DFT results

Calculations on Lu3TeS2 [P-3m1] (on the lattice of La3TeS2) with DFT-HSE06 yield a calculated E_gap of 0.00 eV.
Calculations on AgB2CuSe4 [P-1] with DFT-PBEsol yield a shear sound speed (polycrystalline) of 1.872 km s⁻¹ and a θ_D from the mean sound velocity of 232.5 K.